Simulation summary

When interstitial Ba in Ba3Nb2O2(PO4)4 (P-1) is calculated with r²SCAN with HSE06 band edges (remark: further charges may be stable), the (2+/+) defect level below the bottom of the conduction band is 0.96 eV.
We ran DD-RSH-CAM on an interstitial H atom (H_i) in ordered inverse spinel Zn2TiO4 and found that its (+/0) defect level below the bottom of the conduction band is 1.12 eV and its (0/-) defect level below the bottom of the conduction band is 0.12 eV.